Calculations on V_{Zn}-H_{i} in SeZn (charge -1, atom: Se with 1 H at 1.48 Å and 3 Zn at 2.50 to 2.51 Å, 1.5 Å from the defect) with HSE06 ΔSCF on r²SCAN geometries (remark: such values missed their lab check, which had only other elements) yield a core-level Se 3d binding-energy shift (relative to the perfect crystal) of 0.67 eV.